DFT results

Compound & System & Functional & Remark & Electron affinity [eV] \\
\hline
Pt$_2$SSe$_3$ & 2D sheet & WC & doubtful & 4.65 \\